Task: estimate the r2SCAN+rVV10 result for CsFeSe$_{2}$ (C2/c, monoclinic).
Answer: crystal density 4.53 g/cm^3, decomposition energy ΔE$_{d}$ (compound minus competing phases) -65 meV per atom and cohesive energy 3.75 eV per atom

Q: What does DFT-r2SCAN give for HfNF (Cc)?
A: The crystal density is 8.25 g/cm^3 and the cohesive energy is 6.67 eV per atom.

Q: What does DFT-r2SCAN give for Cu$_{5}$ScS$_{4}$ (P2/m, monoclinic) (treated as non-magnetic)?
A: The crystal density is 5.09 g/cm^3 and the cohesive energy is 4.22 eV per atom.

Task: estimate the r2SCAN+rVV10 result for delafossite CuScO2 (R-3m).
Answer: crystal density 4.63 g/cm^3, decomposition energy ΔE$_{d}$ (compound minus competing phases) 22 meV per atom and cohesive energy 6.13 eV per atom